Simulation summary

## baddeleyite-type HfO2, Ti_Hf-Sc_Hf pair, charge -1
r2SCAN meta-GGA results
remark: such values missed their lab check, which had only other elements
initial-state Hf 4f BE shift vs. pristine bulk (one atom, 3.1 Å from defect center): -0.15 eV